DFT results

compound; symmetry; system; method; result
Y2CoZn; Fm-3m; -; r²SCAN; unit-cell edge length a 6.875 Å
rhombohedral La2Ir3Ga; R-3m, rhombohedral; Ni substituting for Ir, 1 in 12; r²SCAN; "unit-cell edge length a 5.688 Å; lattice constant c 12.25 Å; average bond length at the dopant site (12 nearest neighbors) 2.953 Å; atomic volume change ΔΩ/Ω0 -0.694 %"